Crystal; Space group; System; Method; Remark; Result
beta-Si3N4; P6_3/m, No. 176; defect pair of Si-site Ti and a missing N atom, 3-coordinate N site, mean N–Si bond length 1.73 Å, spin-only moments 0 μB (charge +3) and 1 μB (charge +2), charge +2 in a higher-lying local minimum; HISS; "it has rearranged away from the named sites; one charge is never the lowest (negative U); this method missed its lab check"; "(3+/2+) level relative to the valence band maximum 1.45 eV; (3+/2+) level's depth below the conduction band minimum 5.18 eV"
shorted capacitor of wurtzite Al0.67Sc0.33N (0001) on Mo(110) and under Ru(0001); -; 8 cation planes thick, ordered alloy with zigzag chains of the rarer cation, bcc Mo and hcp Ru strained to fit the film, abrupt single-domain model, at the bottom electrode; PBEsol with a finer k-mesh on r²SCAN+rVV10 geometries; "the same calculation in r2SCAN+rVV10 missed its lab check; includes any change in the interface's bonding"; change in the interfacial barrier E_C − E_F on ferroelectric switching (P away from minus toward the electrode) -0.26 eV
magnesium cluster containing 6 atoms, supported on titanium(0001); -; most stable of the structures adsorbed flat; DFT (PBEsol); "the program warned about an electronic state; the slab's magnetism may be an artefact"; "d_min(Mg-Mg) in the cluster 3.21 Å; nearest-neighbor distance to a surface Ti atom 2.72 Å; total Hirshfeld spin moment of the cluster 0.0 μB; cluster–substrate binding energy excluding the relaxation of the detached cluster (positive = bound) 10.82 eV"
subsurface F_i in CuAl2(001) (θ phase, Al termination); -; F coverage of 1.4 atoms/nm², most favorable site 2.15 to 5 Å beneath the surface; rev-vdW-DF2; -; "maximum host-atom displacement Δr_max 0.45 Å; host-lattice distortion energy E_dist 0.65 eV"